Relaxed structures from a DFT study of Si2H6 adsorbed on Si-terminated NiSi2(111) precovered with 5.2 CH2CHCH2 per nm²

They can include metastable forms and reference structures, such as a clean host or a free molecule. Learned potentials proposed many of the starting structures, and made any amorphous part.

A slab (C18H36Ni36Si74), relaxed in rev-vdW-DF2 with the first 54 atoms held:
164
Lattice="11.5344 0 0 -5.7672 9.9891 0 0 0 35" pbc="T T F"
Si 0 2.22 6
Si 3.845 2.22 6
Si 7.69 2.22 6
Si -1.922 5.55 6
Si 1.922 5.55 6
Si 5.767 5.55 6
Si -3.845 8.879 6
Si 0 8.879 6
Si 3.845 8.879 6
Ni 1.922 1.11 6.785
Ni 5.767 1.11 6.785
Ni 9.612 1.11 6.785
Ni 0 4.44 6.785
Ni 3.845 4.44 6.785
Ni 7.69 4.44 6.785
Ni -1.922 7.769 6.785
Ni 1.922 7.769 6.785
Ni 5.767 7.769 6.785
Si 0 0 7.57
Si 3.845 0 7.57
Si 7.69 0 7.57
Si -1.922 3.33 7.57
Si 1.922 3.33 7.57
Si 5.767 3.33 7.57
Si -3.845 6.659 7.57
Si 0 6.659 7.57
Si 3.845 6.659 7.57
Si 1.922 1.11 9.139
Si 5.767 1.11 9.139
Si 9.612 1.11 9.139
Si 0 4.44 9.139
Si 3.845 4.44 9.139
Si 7.69 4.44 9.139
Si -1.922 7.769 9.139
Si 1.922 7.769 9.139
Si 5.767 7.769 9.139
Ni 0 0 9.924
Ni 3.845 0 9.924
Ni 7.69 0 9.924
Ni -1.922 3.33 9.924
Ni 1.922 3.33 9.924
Ni 5.767 3.33 9.924
Ni -3.845 6.659 9.924
Ni 0 6.659 9.924
Ni 3.845 6.659 9.924
Si 0 2.22 10.709
Si 3.845 2.22 10.709
Si 7.69 2.22 10.709
Si -1.922 5.55 10.709
Si 1.922 5.55 10.709
Si 5.767 5.55 10.709
Si -3.845 8.879 10.709
Si 0 8.879 10.709
Si 3.845 8.879 10.709
Si -1.912 3.315 12.285
Si 1.959 3.311 12.281
Si 5.801 3.328 12.301
Si -3.826 6.661 12.291
Si 0.021 6.658 12.288
Si 3.872 6.663 12.289
Si -5.733 9.961 12.28
Si -1.879 9.974 12.297
Si 1.959 9.98 12.302
Ni 0.02 2.193 13.005
Ni 3.879 2.208 13.043
Ni -1.91 5.542 13.033
Ni 1.944 5.539 13.01
Ni 5.79 5.568 13.035
Ni 0.046 8.86 13.048
Ni 3.89 8.87 13.046
Ni 7.722 2.213 13.067
Ni -3.804 8.869 13.054
Si 0.018 4.418 13.72
Si 1.952 1.107 13.806
Si 5.799 1.089 13.813
Si 9.638 1.08 13.844
Si 3.881 4.439 13.803
Si 7.684 4.447 13.817
Si -1.882 7.759 13.834
Si 1.978 7.76 13.853
Si 5.8 7.769 13.9
Si 0.043 2.206 15.397
Si 1.941 5.507 15.39
Si 3.93 2.214 15.512
Si 7.732 2.201 15.538
Si -1.891 5.51 15.47
Si 5.761 5.595 15.523
Si 0.104 8.826 15.52
Si 3.925 8.813 15.528
Si -3.735 8.877 15.476
Ni 0.02 4.403 15.95
Ni 1.979 1.132 16.064
Ni 5.825 1.053 16.058
Ni 9.664 1.092 16.104
Ni 3.858 4.439 16.051
Ni 7.688 4.438 16.058
Ni -1.825 7.725 16.093
Ni 2.019 7.693 16.122
Ni 5.906 7.819 16.204
Si 0.052 0.096 16.853
Si -1.876 3.333 16.898
Si 1.937 3.356 16.871
Si -3.737 6.612 16.904
Si 0.069 6.576 16.916
Si 1.998 9.922 16.936
Si -1.869 9.966 16.929
Si 5.799 3.312 16.973
Si 3.151 6.219 17.56
C 5.81 7.45 18.281
C 4.712 6.478 18.632
C 1.766 3.904 18.7
H 5.122 5.458 18.654
C 0.507 6.182 18.744
C 7.212 6.978 18.677
H 5.595 8.429 18.732
C 3.428 0.04 18.811
C 9.349 3.524 18.787
C 1.858 5.441 18.825
H -3.403 9.733 18.75
C 7.687 0.103 18.85
C 5.477 2.933 18.89
H 4.405 3.188 18.946
H 8.294 3.2 18.86
H 7.771 1.194 19.004
H 5.545 1.837 18.951
H -2.209 4.603 19.024
H 3.425 1.089 19.148
H 0.827 3.512 19.119
H -3.715 7.781 19.112
H -0.304 5.62 19.237
H 0.91 9.791 19.173
H 2.577 3.429 19.28
H 0.595 7.157 19.253
H 7.234 6.116 19.359
H 4.002 9.607 19.371
H 10.411 1.733 19.526
H -1.525 8.094 19.476
C 2.961 9.396 19.648
H 4.34 6.685 19.653
C -1.386 2.765 19.788
H 2.293 5.667 19.818
C -1.616 9.149 19.767
C 6.177 3.545 20.056
H 6.143 4.634 20.142
H -5.023 9.857 20.447
C 2.719 8.576 20.679
C -1.112 9.543 20.942
H 6.849 1.775 21.041
C 6.778 2.865 21.041
C -1.017 3.246 20.981
H 1.701 8.35 21.004
H 3.531 8.118 21.247
H 4.589 0.594 21.274
H -1.256 4.27 21.283
H -0.619 8.839 21.616
H -0.461 2.637 21.696
H 5.904 6.507 21.849
H -3.231 6.862 21.825
H 7.238 3.386 21.882
Si -4.924 9.611 21.919
Si 7.013 7.349 22.398
H 11.076 0.017 22.538
H 1.919 0.49 22.483
H 7.049 7.158 23.88

A slab (C18H36Ni36Si74), relaxed in rev-vdW-DF2 with the first 54 atoms held:
164
Lattice="11.5344 0 0 -5.7672 9.9891 0 0 0 35" pbc="T T F"
Si 0 2.22 6
Si 3.845 2.22 6
Si 7.69 2.22 6
Si -1.922 5.55 6
Si 1.922 5.55 6
Si 5.767 5.55 6
Si -3.845 8.879 6
Si 0 8.879 6
Si 3.845 8.879 6
Ni 1.922 1.11 6.785
Ni 5.767 1.11 6.785
Ni 9.612 1.11 6.785
Ni 0 4.44 6.785
Ni 3.845 4.44 6.785
Ni 7.69 4.44 6.785
Ni -1.922 7.769 6.785
Ni 1.922 7.769 6.785
Ni 5.767 7.769 6.785
Si 0 0 7.57
Si 3.845 0 7.57
Si 7.69 0 7.57
Si -1.922 3.33 7.57
Si 1.922 3.33 7.57
Si 5.767 3.33 7.57
Si -3.845 6.659 7.57
Si 0 6.659 7.57
Si 3.845 6.659 7.57
Si 1.922 1.11 9.139
Si 5.767 1.11 9.139
Si 9.612 1.11 9.139
Si 0 4.44 9.139
Si 3.845 4.44 9.139
Si 7.69 4.44 9.139
Si -1.922 7.769 9.139
Si 1.922 7.769 9.139
Si 5.767 7.769 9.139
Ni 0 0 9.924
Ni 3.845 0 9.924
Ni 7.69 0 9.924
Ni -1.922 3.33 9.924
Ni 1.922 3.33 9.924
Ni 5.767 3.33 9.924
Ni -3.845 6.659 9.924
Ni 0 6.659 9.924
Ni 3.845 6.659 9.924
Si 0 2.22 10.709
Si 3.845 2.22 10.709
Si 7.69 2.22 10.709
Si -1.922 5.55 10.709
Si 1.922 5.55 10.709
Si 5.767 5.55 10.709
Si -3.845 8.879 10.709
Si 0 8.879 10.709
Si 3.845 8.879 10.709
Si -1.911 3.313 12.285
Si 1.958 3.312 12.281
Si 5.802 3.329 12.301
Si -3.826 6.662 12.291
Si 0.02 6.659 12.288
Si 3.87 6.664 12.289
Si -5.732 9.961 12.28
Si -1.878 9.975 12.297
Si 1.96 9.98 12.303
Ni 0.021 2.191 13.005
Ni 3.881 2.209 13.043
Ni -1.91 5.541 13.03
Ni 1.94 5.541 13.01
Ni 5.79 5.57 13.033
Ni 0.046 8.86 13.048
Ni 3.891 8.87 13.048
Ni 7.723 2.211 13.069
Ni -3.801 8.87 13.054
Si 0.017 4.417 13.724
Si 1.954 1.107 13.807
Si 5.8 1.088 13.817
Si 9.64 1.08 13.848
Si 3.878 4.442 13.795
Si 7.685 4.446 13.81
Si -1.881 7.757 13.834
Si 1.978 7.762 13.855
Si 5.803 7.773 13.901
Si 0.048 2.204 15.395
Si 1.932 5.512 15.391
Si 3.932 2.217 15.507
Si 7.73 2.198 15.542
Si -1.895 5.505 15.466
Si 5.759 5.604 15.515
Si 0.104 8.824 15.525
Si 3.928 8.815 15.532
Si -3.727 8.879 15.476
Ni 0.014 4.4 15.955
Ni 3.852 4.45 16.042
Ni 7.68 4.435 16.05
Ni 5.825 1.05 16.062
Ni 1.986 1.133 16.066
Ni 9.668 1.095 16.109
Ni -1.824 7.717 16.094
Ni 2.02 7.697 16.125
Ni 5.917 7.822 16.206
Si 0.059 0.099 16.854
Si -1.88 3.335 16.901
Si 5.772 3.342 16.949
Si 1.936 3.359 16.867
Si -3.738 6.603 16.906
Si 0.073 6.573 16.922
Si -1.866 9.96 16.932
Si 2.005 9.922 16.953
Si 3.163 6.221 17.558
C 5.837 7.438 18.285
C 4.717 6.492 18.631
C 1.802 3.902 18.7
H 5.113 5.469 18.707
C 0.516 6.17 18.747
C 7.22 6.922 18.69
H 5.652 8.424 18.735
H -3.391 9.615 18.743
C 5.508 2.867 18.834
H 8.257 3.112 18.808
C 9.281 3.524 18.79
C 1.873 5.44 18.825
C -2.348 9.976 18.812
C 7.748 0.08 18.877
H 6.017 1.891 18.871
H 4.432 2.638 18.86
H -2.357 4.603 19.004
H 7.845 1.165 19.052
H 3.349 1.031 19.154
H 2.652 3.45 19.237
H 0.887 3.49 19.153
H -0.292 5.595 19.231
H -3.69 7.689 19.165
H 0.98 9.766 19.225
H 7.189 6.037 19.342
H 0.594 7.14 19.267
H 4.075 9.58 19.334
H -1.508 8.074 19.527
H 10.383 1.802 19.629
H 4.332 6.727 19.64
C 3.043 9.371 19.645
C -1.43 2.844 19.828
H 2.311 5.671 19.816
C -1.571 9.144 19.764
C 5.879 3.643 20.052
H 6.923 3.961 20.147
H 0.7 0.086 20.35
C 2.83 8.565 20.692
C -0.977 9.599 20.874
C -1.052 3.413 20.979
H 3.996 3.592 21.044
H 1.822 8.345 21.049
H 4.765 0.669 21.148
C 5.047 3.895 21.07
H -1.309 4.449 21.216
H 3.657 8.112 21.242
H -0.442 8.929 21.549
H -0.473 2.865 21.724
H -3.204 7.141 21.812
Si -4.855 9.923 21.823
H 5.926 6.848 21.936
H 5.386 4.42 21.963
H 2.04 0.821 22.238
Si 7.073 7.685 22.405
H 11.203 0.39 22.515
H 7.159 7.569 23.892

A slab (C18H36Ni36Si74), relaxed in rev-vdW-DF2 with the first 54 atoms held:
164
Lattice="11.5344 0 0 -5.7672 9.9891 0 0 0 35" pbc="T T F"
Si 0 2.22 6
Si 3.845 2.22 6
Si 7.69 2.22 6
Si -1.922 5.55 6
Si 1.922 5.55 6
Si 5.767 5.55 6
Si -3.845 8.879 6
Si 0 8.879 6
Si 3.845 8.879 6
Ni 1.922 1.11 6.785
Ni 5.767 1.11 6.785
Ni 9.612 1.11 6.785
Ni 0 4.44 6.785
Ni 3.845 4.44 6.785
Ni 7.69 4.44 6.785
Ni -1.922 7.769 6.785
Ni 1.922 7.769 6.785
Ni 5.767 7.769 6.785
Si 0 0 7.57
Si 3.845 0 7.57
Si 7.69 0 7.57
Si -1.922 3.33 7.57
Si 1.922 3.33 7.57
Si 5.767 3.33 7.57
Si -3.845 6.659 7.57
Si 0 6.659 7.57
Si 3.845 6.659 7.57
Si 1.922 1.11 9.139
Si 5.767 1.11 9.139
Si 9.612 1.11 9.139
Si 0 4.44 9.139
Si 3.845 4.44 9.139
Si 7.69 4.44 9.139
Si -1.922 7.769 9.139
Si 1.922 7.769 9.139
Si 5.767 7.769 9.139
Ni 0 0 9.924
Ni 3.845 0 9.924
Ni 7.69 0 9.924
Ni -1.922 3.33 9.924
Ni 1.922 3.33 9.924
Ni 5.767 3.33 9.924
Ni -3.845 6.659 9.924
Ni 0 6.659 9.924
Ni 3.845 6.659 9.924
Si 0 2.22 10.709
Si 3.845 2.22 10.709
Si 7.69 2.22 10.709
Si -1.922 5.55 10.709
Si 1.922 5.55 10.709
Si 5.767 5.55 10.709
Si -3.845 8.879 10.709
Si 0 8.879 10.709
Si 3.845 8.879 10.709
Si 1.945 3.294 12.282
Si 5.814 3.329 12.3
Si 9.618 3.314 12.284
Si -3.829 6.652 12.284
Si 0.026 6.654 12.277
Si 3.871 6.65 12.295
Si 5.792 9.942 12.289
Si -1.873 9.966 12.29
Si 1.967 9.983 12.3
Ni -0.013 2.166 13.037
Ni 3.889 2.206 13.017
Ni -1.915 5.549 13.017
Ni 1.938 5.518 12.999
Ni 5.798 5.563 13.047
Ni 0.056 8.855 13.043
Ni 7.733 2.216 13.081
Ni -3.799 8.852 13.051
Ni 3.88 8.86 13.062
Si 1.959 1.095 13.735
Si 0.003 4.413 13.693
Si 5.802 1.086 13.793
Si 3.888 4.431 13.79
Si 7.694 4.449 13.845
Si 1.974 7.735 13.841
Si -1.872 7.755 13.831
Si 9.618 1.052 13.902
Si 5.802 7.767 13.897
Si 0.03 2.165 15.416
Si -1.863 5.547 15.421
Si 1.95 5.472 15.359
Si 3.961 2.21 15.472
Si 7.747 2.216 15.527
Si 5.777 5.602 15.539
Si 0.113 8.818 15.483
Si -3.701 8.858 15.478
Si 3.907 8.781 15.553
Ni 0.027 4.375 15.92
Ni 2.024 1.14 15.963
Ni 5.844 1.056 16.036
Ni 3.876 4.42 16.035
Ni 7.728 4.464 16.102
Ni 2.012 7.637 16.113
Ni -1.803 7.73 16.106
Ni 9.64 1.055 16.225
Ni 5.9 7.833 16.199
Si 0.165 0.055 16.817
Si 1.956 3.334 16.832
Si -1.867 3.383 16.83
Si 5.814 3.303 16.934
Si 0.07 6.553 16.9
Si 1.932 9.861 16.927
Si -1.857 9.978 16.924
Si -3.717 6.634 16.96
Si 3.142 6.134 17.54
C 10.075 1.306 18.325
C 5.696 7.462 18.253
C -0.077 0.751 18.578
C 9.781 2.759 18.625
C 4.691 6.41 18.626
C 1.81 3.835 18.687
H 5.17 5.423 18.654
C 0.45 6.051 18.715
C 7.125 7.148 18.677
H 5.347 8.41 18.668
C 3.455 0.082 18.818
H 9.344 0.643 18.77
H 0.686 1.516 18.761
C 1.835 5.373 18.809
H 0.528 9.377 18.794
C 1.558 9.777 18.824
H -3.4 9.887 18.776
C 5.586 3.049 18.86
H 5.422 1.972 19.009
H -3.874 8.052 18.99
H 8.792 2.871 19.087
H 4.618 3.539 19.064
H -0.361 5.409 19.107
H 7.255 0.814 19.219
H 3.565 1.121 19.17
H 0.917 3.413 19.172
H 2.679 3.4 19.211
H -1.01 3.261 19.262
H 0.441 6.973 19.32
H 11.468 0.048 19.425
H 2.449 7.864 19.403
H -1.669 8.056 19.43
H 7.214 6.406 19.485
H 7.089 4.502 19.589
H 4.333 6.6 19.659
C 2.385 8.913 19.705
C 6.606 3.55 19.829
H 2.253 5.612 19.806
C -1.68 9.104 19.758
C 3.035 9.293 20.814
C 6.954 2.925 20.96
C -1.16 9.412 20.953
H 1.359 0.04 21.226
H 8.784 0.338 21.169
H 6.514 1.966 21.247
H 4.617 0.452 21.323
H 3.61 8.576 21.405
H 7.697 3.351 21.637
H -0.715 8.65 21.596
H 5.832 6.589 21.75
H -3.277 6.528 21.847
Si 7.029 7.074 22.501
Si -4.49 9.419 22.584
H 5.774 9.879 23.226
H -3.345 9.908 23.408
H 6.957 6.535 23.893

A slab (C18H36Ni36Si74), relaxed in rev-vdW-DF2 with the first 54 atoms held:
164
Lattice="11.5344 0 0 -5.7672 9.9891 0 0 0 35" pbc="T T F"
Si 0 2.22 6
Si 3.845 2.22 6
Si 7.69 2.22 6
Si -1.922 5.55 6
Si 1.922 5.55 6
Si 5.767 5.55 6
Si -3.845 8.879 6
Si 0 8.879 6
Si 3.845 8.879 6
Ni 1.922 1.11 6.785
Ni 5.767 1.11 6.785
Ni 9.612 1.11 6.785
Ni 0 4.44 6.785
Ni 3.845 4.44 6.785
Ni 7.69 4.44 6.785
Ni -1.922 7.769 6.785
Ni 1.922 7.769 6.785
Ni 5.767 7.769 6.785
Si 0 0 7.57
Si 3.845 0 7.57
Si 7.69 0 7.57
Si -1.922 3.33 7.57
Si 1.922 3.33 7.57
Si 5.767 3.33 7.57
Si -3.845 6.659 7.57
Si 0 6.659 7.57
Si 3.845 6.659 7.57
Si 1.922 1.11 9.139
Si 5.767 1.11 9.139
Si 9.612 1.11 9.139
Si 0 4.44 9.139
Si 3.845 4.44 9.139
Si 7.69 4.44 9.139
Si -1.922 7.769 9.139
Si 1.922 7.769 9.139
Si 5.767 7.769 9.139
Ni 0 0 9.924
Ni 3.845 0 9.924
Ni 7.69 0 9.924
Ni -1.922 3.33 9.924
Ni 1.922 3.33 9.924
Ni 5.767 3.33 9.924
Ni -3.845 6.659 9.924
Ni 0 6.659 9.924
Ni 3.845 6.659 9.924
Si 0 2.22 10.709
Si 3.845 2.22 10.709
Si 7.69 2.22 10.709
Si -1.922 5.55 10.709
Si 1.922 5.55 10.709
Si 5.767 5.55 10.709
Si -3.845 8.879 10.709
Si 0 8.879 10.709
Si 3.845 8.879 10.709
Si -1.912 3.326 12.287
Si 1.958 3.306 12.281
Si 5.798 3.325 12.302
Si -3.827 6.658 12.294
Si 0.025 6.66 12.291
Si 3.875 6.653 12.288
Si -5.732 9.962 12.28
Si -1.88 9.969 12.296
Si 1.959 9.987 12.299
Ni 0.019 2.195 13.007
Ni 3.874 2.198 13.042
Ni 1.947 5.529 13.011
Ni -1.907 5.555 13.04
Ni 5.791 5.558 13.042
Ni 0.05 8.864 13.05
Ni 3.887 8.863 13.029
Ni 7.722 2.225 13.065
Ni -3.804 8.867 13.05
Si 0.015 4.418 13.721
Si 1.948 1.101 13.819
Si 5.801 1.095 13.811
Si 9.634 1.075 13.821
Si 3.883 4.427 13.813
Si 7.69 4.452 13.843
Si 1.978 7.753 13.835
Si -1.881 7.77 13.852
Si 5.801 7.767 13.883
Si 0.018 2.208 15.398
Si 1.938 5.487 15.386
Si 3.916 2.186 15.51
Si 7.726 2.226 15.535
Si -1.887 5.551 15.489
Si 5.765 5.592 15.527
Si 0.12 8.835 15.517
Si 3.914 8.799 15.497
Si -3.738 8.879 15.478
Ni 0.003 4.41 15.952
Ni 1.954 1.122 16.079
Ni 5.833 1.066 16.054
Ni 9.643 1.066 16.069
Ni 3.857 4.409 16.067
Ni 7.713 4.463 16.095
Ni 2.026 7.668 16.097
Ni -1.821 7.764 16.121
Ni 5.889 7.83 16.177
Si 0.025 0.083 16.845
Si -1.885 3.317 16.891
Si 1.917 3.347 16.872
Si -3.749 6.639 16.939
Si 0.074 6.591 16.91
Si 2.001 9.91 16.925
Si 5.782 3.345 16.959
Si -1.859 9.988 16.973
Si 3.177 6.176 17.538
C 5.748 7.584 18.25
H 5.242 5.55 18.586
C 4.733 6.527 18.594
C 1.715 3.907 18.696
C 0.533 6.208 18.728
C 7.16 7.179 18.665
H 5.452 8.541 18.711
H 5.432 1.925 18.845
H 8.889 2.191 18.849
C 9.615 3.021 18.8
C 1.866 5.44 18.815
C 1.775 9.845 18.844
C 3.484 0.267 18.867
C 5.873 2.934 18.868
H 0.798 9.339 18.93
H -3.298 9.831 18.93
H 3.349 1.357 18.954
H -3.774 8.045 18.969
H -0.958 2.58 19.11
H 6.944 2.802 19.077
H 0.748 3.563 19.093
H 7.404 0.879 19.217
H -0.29 5.671 19.223
H 0.621 7.185 19.231
H 2.491 3.39 19.283
H 8.272 4.658 19.374
H 7.187 6.431 19.473
H 2.85 8.047 19.461
H 4.399 6.66 19.644
C 2.795 9.124 19.636
C -2.356 4.13 19.689
H 2.303 5.653 19.811
H 4.187 3.969 19.852
C 5.242 3.708 19.973
H -1.983 7.691 20.02
C -1.399 9.745 19.952
H 0.68 1.175 20.295
H 5.04 0.493 20.409
C -1.363 8.492 20.427
C 3.625 9.667 20.535
H 9.377 0.747 20.767
C -1.751 4.507 20.822
C 5.849 4.045 21.117
H 4.337 9.049 21.086
H -0.843 4.015 21.182
H -0.688 8.222 21.242
H 6.899 3.807 21.305
H -2.144 5.326 21.429
H -4.323 8.002 21.53
H 2.652 1.825 21.557
Si 1.291 1.217 21.66
H 5.309 4.574 21.905
H 0.446 2.108 22.514
Si -4.407 9.048 22.592
H 5.872 8.809 23.369
H -3.245 8.9 23.517

A slab (C18H36Ni36Si74), relaxed in rev-vdW-DF2 with the first 54 atoms held:
164
Lattice="11.5344 0 0 -5.7672 9.9891 0 0 0 35" pbc="T T F"
Si 0 2.22 6
Si 3.845 2.22 6
Si 7.69 2.22 6
Si -1.922 5.55 6
Si 1.922 5.55 6
Si 5.767 5.55 6
Si -3.845 8.879 6
Si 0 8.879 6
Si 3.845 8.879 6
Ni 1.922 1.11 6.785
Ni 5.767 1.11 6.785
Ni 9.612 1.11 6.785
Ni 0 4.44 6.785
Ni 3.845 4.44 6.785
Ni 7.69 4.44 6.785
Ni -1.922 7.769 6.785
Ni 1.922 7.769 6.785
Ni 5.767 7.769 6.785
Si 0 0 7.57
Si 3.845 0 7.57
Si 7.69 0 7.57
Si -1.922 3.33 7.57
Si 1.922 3.33 7.57
Si 5.767 3.33 7.57
Si -3.845 6.659 7.57
Si 0 6.659 7.57
Si 3.845 6.659 7.57
Si 1.922 1.11 9.139
Si 5.767 1.11 9.139
Si 9.612 1.11 9.139
Si 0 4.44 9.139
Si 3.845 4.44 9.139
Si 7.69 4.44 9.139
Si -1.922 7.769 9.139
Si 1.922 7.769 9.139
Si 5.767 7.769 9.139
Ni 0 0 9.924
Ni 3.845 0 9.924
Ni 7.69 0 9.924
Ni -1.922 3.33 9.924
Ni 1.922 3.33 9.924
Ni 5.767 3.33 9.924
Ni -3.845 6.659 9.924
Ni 0 6.659 9.924
Ni 3.845 6.659 9.924
Si 0 2.22 10.709
Si 3.845 2.22 10.709
Si 7.69 2.22 10.709
Si -1.922 5.55 10.709
Si 1.922 5.55 10.709
Si 5.767 5.55 10.709
Si -3.845 8.879 10.709
Si 0 8.879 10.709
Si 3.845 8.879 10.709
Si 7.721 0.004 12.296
Si -1.899 3.338 12.293
Si 1.958 3.309 12.274
Si 5.797 3.332 12.299
Si -3.838 6.657 12.323
Si 0.01 6.664 12.281
Si 3.895 6.655 12.286
Si -5.708 9.966 12.303
Si -1.908 9.961 12.302
Ni 0.038 2.203 13.01
Ni 3.873 2.192 13.012
Ni 1.951 5.541 12.981
Ni -1.902 5.562 13.024
Ni 0.025 8.877 13.024
Ni 3.902 8.865 13.035
Ni 7.719 2.234 13.052
Ni 5.776 5.547 13.102
Ni -3.815 8.858 13.115
Si 9.649 1.096 13.747
Si 0.027 4.444 13.749
Si 1.955 7.751 13.714
Si 5.788 1.106 13.808
Si 3.848 4.401 13.771
Si 1.969 1.107 13.86
Si 7.728 4.46 13.852
Si -1.88 7.759 13.879
Si 5.8 7.767 13.956
Si 0.065 2.225 15.396
Si 2.03 5.532 15.36
Si 3.936 2.228 15.506
Si 7.738 2.224 15.505
Si -1.837 5.554 15.509
Si 0.073 8.852 15.485
Si 3.949 8.914 15.508
Si 5.907 5.647 15.64
Si -3.741 8.931 15.626
Ni 2.023 7.809 15.916
Ni 5.844 1.062 16.047
Ni 9.68 1.148 15.976
Ni 0.104 4.44 15.98
Ni 4.046 4.459 15.989
Ni 1.997 1.221 16.125
Ni 7.791 4.451 16.111
Ni -1.802 7.744 16.147
Ni 5.839 7.853 16.257
Si 2.01 9.964 16.848
Si -1.805 3.336 16.868
Si 5.886 3.297 16.928
Si 0.231 6.597 16.909
Si 3.94 0.02 16.98
Si 0.056 0.156 16.997
Si 3.63 6.534 17.012
Si -3.722 6.687 17.06
Si 1.345 3.156 17.498
H 3.569 3.883 18.383
C 2.548 4.231 18.587
C 2.531 5.781 18.557
C 1.107 6.386 18.631
C -1.303 3.145 18.707
C 7.948 0.022 18.766
C -0.013 0.896 18.785
C 0.061 2.431 18.808
C 5.757 2.899 18.824
H 3.949 8.658 18.815
H 4.796 2.36 18.887
H -3.161 9.368 18.87
C -2.233 9.969 18.875
H 8.318 1.047 18.953
H 6.537 2.147 19.009
C -3.646 6.579 18.995
H -1.23 4.173 19.109
H 1.154 7.382 19.096
H 3.249 0.996 19.199
H 7.854 5.494 19.187
H 1.179 9.959 19.221
H 0.856 0.472 19.312
H 10.633 0.534 19.323
H 9.45 2.635 19.297
H 0.476 5.749 19.282
H -2.659 6.942 19.323
H 5.768 7.027 19.384
C 3.108 9.027 19.415
H 3.069 6.125 19.46
H 2.322 3.905 19.624
H -0.917 8.344 19.563
C 6.784 7.257 19.731
H 0.506 2.716 19.781
H 5.134 4.807 19.76
C -1.255 9.359 19.811
C 5.827 3.963 19.859
C 2.984 8.588 20.672
C -4.598 8.107 20.754
C 6.665 3.939 20.902
C -0.79 9.943 20.923
H 7.371 3.115 21.045
H 3.699 7.882 21.102
H -3.609 8.376 21.136
H 4.676 0.965 21.21
H 6.073 8.562 21.244
H 2.169 8.919 21.32
H 2.017 1.468 21.401
H 9.841 1.813 21.489
H 6.683 4.745 21.638
H -0.093 9.428 21.586
H 1.393 3.704 22.107
Si 1.331 2.254 22.47
Si -0.898 1.569 22.728
H 10.579 0.113 23.057
H 2.075 2.058 23.751
H 10.009 2.332 23.85

A slab (C18H30Ni36Si72), relaxed in rev-vdW-DF2 with the first 54 atoms held:
156
Lattice="11.5344 0 0 -5.7672 9.9891 0 0 0 35" pbc="T T F"
Si 0 2.22 6
Si 3.845 2.22 6
Si 7.69 2.22 6
Si -1.922 5.55 6
Si 1.922 5.55 6
Si 5.767 5.55 6
Si -3.845 8.879 6
Si 0 8.879 6
Si 3.845 8.879 6
Ni 1.922 1.11 6.785
Ni 5.767 1.11 6.785
Ni 9.612 1.11 6.785
Ni 0 4.44 6.785
Ni 3.845 4.44 6.785
Ni 7.69 4.44 6.785
Ni -1.922 7.769 6.785
Ni 1.922 7.769 6.785
Ni 5.767 7.769 6.785
Si 0 0 7.57
Si 3.845 0 7.57
Si 7.69 0 7.57
Si -1.922 3.33 7.57
Si 1.922 3.33 7.57
Si 5.767 3.33 7.57
Si -3.845 6.659 7.57
Si 0 6.659 7.57
Si 3.845 6.659 7.57
Si 1.922 1.11 9.139
Si 5.767 1.11 9.139
Si 9.612 1.11 9.139
Si 0 4.44 9.139
Si 3.845 4.44 9.139
Si 7.69 4.44 9.139
Si -1.922 7.769 9.139
Si 1.922 7.769 9.139
Si 5.767 7.769 9.139
Ni 0 0 9.924
Ni 3.845 0 9.924
Ni 7.69 0 9.924
Ni -1.922 3.33 9.924
Ni 1.922 3.33 9.924
Ni 5.767 3.33 9.924
Ni -3.845 6.659 9.924
Ni 0 6.659 9.924
Ni 3.845 6.659 9.924
Si 0 2.22 10.709
Si 3.845 2.22 10.709
Si 7.69 2.22 10.709
Si -1.922 5.55 10.709
Si 1.922 5.55 10.709
Si 5.767 5.55 10.709
Si -3.845 8.879 10.709
Si 0 8.879 10.709
Si 3.845 8.879 10.709
Si -1.915 3.316 12.285
Si 1.957 3.311 12.281
Si 5.799 3.328 12.301
Si -3.827 6.661 12.292
Si 0.02 6.658 12.288
Si 3.872 6.661 12.289
Si -5.734 9.961 12.28
Si -1.88 9.973 12.297
Si 1.958 9.98 12.302
Ni 0.017 2.194 13.004
Ni 3.877 2.208 13.042
Ni -1.911 5.543 13.034
Ni 1.944 5.538 13.009
Ni 5.79 5.567 13.037
Ni 0.045 8.859 13.048
Ni 3.89 8.868 13.045
Ni 7.719 2.213 13.067
Ni -3.805 8.869 13.054
Si 0.017 4.418 13.718
Si 1.949 1.108 13.803
Si 5.796 1.089 13.813
Si 9.636 1.079 13.839
Si 3.881 4.439 13.804
Si 7.683 4.446 13.821
Si -1.884 7.759 13.837
Si 1.977 7.76 13.851
Si 5.801 7.767 13.903
Si 0.034 2.207 15.396
Si 1.939 5.506 15.39
Si 3.923 2.215 15.51
Si 7.725 2.199 15.537
Si -1.894 5.513 15.472
Si 5.763 5.594 15.529
Si 0.102 8.825 15.52
Si 3.924 8.808 15.526
Si -3.737 8.879 15.476
Ni 0.017 4.405 15.947
Ni 1.969 1.135 16.059
Ni 5.815 1.052 16.058
Ni 9.655 1.086 16.098
Ni 3.858 4.441 16.053
Ni 7.689 4.435 16.064
Ni -1.829 7.728 16.098
Ni 2.019 7.69 16.119
Ni 5.908 7.817 16.209
Si 0.046 0.095 16.846
Si -1.878 3.329 16.89
Si 1.933 3.359 16.867
Si -3.737 6.608 16.916
Si 0.068 6.577 16.915
Si 1.988 9.92 16.932
Si -1.882 9.97 16.933
Si 5.796 3.309 16.974
Si 3.161 6.218 17.56
C 5.817 7.46 18.291
C 4.71 6.499 18.649
C 1.763 3.908 18.695
H 5.116 5.479 18.709
C 0.514 6.189 18.742
C 7.218 6.985 18.689
H 5.611 8.444 18.734
H -3.433 9.723 18.747
C 3.391 0.057 18.812
C 7.655 0.097 18.844
C 9.388 3.471 18.789
C 1.862 5.444 18.822
C 5.464 2.956 18.891
H 8.321 3.196 18.871
H 7.762 1.184 19.007
H 5.438 1.859 18.954
H 4.42 3.305 18.969
H 3.357 1.11 19.133
H 0.823 3.52 19.114
H -2.108 4.539 19.072
H -3.707 7.787 19.12
H -0.297 5.633 19.243
H 0.608 7.166 19.246
H 0.865 9.812 19.152
H 2.572 3.428 19.274
H 10.38 1.599 19.396
H 7.235 6.131 19.381
H 3.945 9.501 19.366
H -1.471 8.155 19.491
C -1.364 2.622 19.729
H 4.323 6.736 19.658
C 2.896 9.356 19.655
H 2.296 5.668 19.816
C -1.637 9.199 19.786
C 6.241 3.505 20.038
H 6.329 4.593 20.104
C 2.62 8.581 20.71
C -0.945 3.005 20.94
H 6.721 1.686 21.042
C 6.775 2.777 21.028
H 1.593 8.421 21.048
C -1.202 9.613 20.982
H 4.419 0.654 21.318
H -1.123 4.018 21.314
H 3.411 8.097 21.285
H -0.401 2.322 21.595
H -0.692 8.937 21.67
H 7.303 3.253 21.855
